Compound, System, Method, Remark, "Gibbs energy of the fifth intermediate relative to the separated reactants (adduct, 25 °C) [kJ/mol]", Gibbs energy of the product complex relative to the separated reactants (25 °C) [kJ/mol]
the aqueous cleavage of the Si-N bond of Si(NH2)2(OH)-NHSiH3 (a cluster model of silicon nitride) by water, "6 further explicit waters, in pure water, associative path", PBE0-D3(BJ)/SMD//B3LYP-D4, this method missed its lab check, 6.5, -46.4